Simulation summary

Al3CuAg (space group P3m1, no. 156) by DFT-PBEsol -> bulk modulus 101 GPa
PbSiC2 (space group P63mc, no. 186), (11-20) surface plane, 6.8-Å-thick slab by DFT-PBE -> ionization potential 3.69 eV
Zn3SSeTe (space group P3m1, no. 156), neutral Te vacancy (VTe), 24-atom cell, μi = μi(pure element) by DFT (LDA) (remark: doubtful: it includes the strain energy of another functional's geometry) -> formation energy 3.65 eV
magnesium titanate (MgTiO3), (0001) surface slab, about 9 Å thick, with germanium in place of the outermost magnesium by DFT-PBEsol -> calculated band gap 2.43 eV
ordered NiGa0.5Al0.5 (space group Fm-3m, no. 225), (110) surface plane, 8.1-Å-thick slab by DFT-PBEsol -> density of states within about 0.2 eV of the Fermi level 0.491 states/eV per atom
delta-titanium hydride, (111) surface plane, 12.8-Å-thick slab by DFT-PBE -> surface energy 1.28 J/m2
wurtzite indium phosphide, (10-10) surface plane, 3.6-Å-thick slab by DFT-PBE -> electron affinity 3.62 eV [lab value: InP (cubic, F-43m): electron affinity = 4.4 eV]
GeSi5 (space group Imm2, no. 44), (100) surface plane, 5.8 Å layer with hydrogen surface passivation by HSE06@PBE -> calculated smallest direct gap 2.192 eV
ordered AcOBr0.5Cl0.5 (space group P4mm, no. 99) by r2SCAN+D3(BJ)-ATM -> mean electronic relative permittivity 3.905, long-wavelength refractive index (mean over directions) 1.976, birefringence (extraordinary less ordinary index) -0.038
ordered Ta0.5Nb0.5As2 (space group Cm, no. 8), (010) surface plane, 8.4-Å-thick slab by DFT-PBEsol -> surface energy 1.84 J/m2
Ti2V2CN (space group C2/m), (100) surface, 6.8 Å film by DFT (r2SCAN) -> magnetic moment 0.20 μB/atom
AlGaNAs (space group P3m1, no. 156), neutral Ga vacancy (VGa), 36-atom cell, μi = μi(pure element) by PET-OMat-S (machine-learned potential) -> formation energy -0.07 eV
yttrium tetraboride (YB4) (space group P4/mbm, no. 127), C on the B site (CB) (site 2 of 3), 1 of 32 replaced by DFT (LDA) -> substitution energy 1.17 eV
RuWN (space group P4/nmm, no. 129) by DFT-PBE -> density of states within about 0.2 eV of the Fermi level 0.723 states/eV per atom
hafnium nitride chloride (HfNCl) (space group R-3m, no. 166), O on the Cl site (OCl), +1.6% biaxial strain in the (0001) plane (indexed on the ordered cell), 25% O doping by DFT (LDA) -> net spin moment of the cell 1 μB, largest spin moment on one atom 0.414 μB
ordered Sb2Se1.5S1.5, 2D sheet by DFT (LDA) (remark: doubtful) -> ionization potential 5.98 eV
ordered AlTe0.25Se0.5S0.25 (space group P3m1, no. 156), Br on the Se site (BrSe) (site 2 of 2), 1 of 8 replaced by PBEsol0 (remark: doubtful) -> net spin moment of the cell 0.500 μB, largest spin moment on one atom 0.023 μB
L10 PtCo (space group P4/mmm, no. 123), (110) surface plane, 5.6-Å-thick slab by DFT-PBEsol -> surface energy 2.63 J/m2
TaTiSi4 (space group Amm2, no. 38), (010) surface plane, 7.1-Å-thick slab by DFT-PBE -> density of states within about 0.2 eV of the Fermi level 0.464 states/eV per atom
ordered AlSe0.5S0.5, neutral Se vacancy (VSe) in a sheet, 36-atom supercell by DFT-PBEsol (remark: doubtful) -> ionization potential 5.73 eV
zirconium disulfide (ZrS2), Se on the S site (SeS) in a sheet, 1 of 24 replaced by DFT-PBEsol -> ionization potential 6.31 eV
ordered Mg0.5Cd0.25Zn0.25O (space group R3m, no. 160) by LDA+U -> electron effective mass 0.24 m_e
AlCo8NbTi2 (space group Pmm2, no. 25) by DFT-PBEsol -> lattice constant a 4.630 Å, lattice constant b 4.632 Å, lattice constant c 6.561 Å
YGe2NbO8 (space group I-4), neutral Ge vacancy (site 2 of 2), 24-atom cell, from the pure elements by vdW-DF-cx (remark: doubtful: it includes the strain energy of another functional's geometry) -> formation energy 10.11 eV